Simulation summary

Calculations on Ge replacing N in wurtzite GaN (charge +1, spin 1, about C3v symmetry, nucleus: Ga with 3 N at 1.90 to 1.92 Å and 1 Ge at 2.35 Å, 2.35 Å from the atom with the most spin, mean of 3 alike) with DD-PBE0 on HSE06 geometries (remark: the isotropic part lacks core polarization) yield an isotropic hyperfine parameter a(⁶⁹Ga) of 19.5 MHz and a ⁶⁹Ga anisotropic hyperfine parameter b (A∥ = a + 2b) of 26.7 MHz.